First-principles data

Task: estimate the PBE result for ordered AlP0.5As0.5 (#156).
Answer: theoretical widest gap near the Fermi level 1.417 eV and theoretical gap between filled and empty levels 1.417 eV